DFT results

CrMnFeAs (#216) | r²SCAN | density of states at the Fermi level: 0.28 per eV per atom
Ca2Co17 (#166) | r²SCAN | main component Vzz of the EFG tensor at Ca: 1.58 ×10²¹ V/m² | Ca-site field-gradient asymmetry parameter: 0.00 | absolute value of the nuclear quadrupole coupling constant of calcium: 1.56 MHz | max. NQR freq. (Ca): 0.333 MHz
Zr5MnSb3 (#189) | r²SCAN | NN Mn–Mn separation: 2.50 angstrom | minimum Zr–Mn interatomic distance: 2.77 angstrom | NN Zr–Zr separation: 2.89 angstrom | minimum Zr–Sb interatomic distance: 2.93 angstrom
beta-CoB4O7 | r2SCAN+U | 3d-projected electron count per Co site in the occupied bands: 7.2 | Co 3d-band center vs. VBM (occupied states): -2.29 eV | 2p-projected electron count per B site in the occupied bands: 1.1 | B 2p-band center vs. VBM (occupied states): -6.55 eV | 2p-projected electron count per O site in the occupied bands: 4.9 | O 2p-band center vs. VBM (occupied states): -4.30 eV
La2Ir4Ga3Sb (#115) | r²SCAN | volume per atom: 19.7 Å^3/atom
Ba2RhPd3In4 (#115) | r²SCAN | volume per atom: 24.4 Å^3/atom
Li2UBr6 (C2/m) | r2SCAN+U | computed minimum direct band gap: 1.70 eV | computed band-gap energy (incl. SOC): 1.41 eV
Ir3PtCu2B3 (#38) | r²SCAN | minimum Ir–B interatomic distance: 2.10 angstrom | minimum Pt–B interatomic distance: 2.24 angstrom | NN Cu–Cu separation: 2.44 angstrom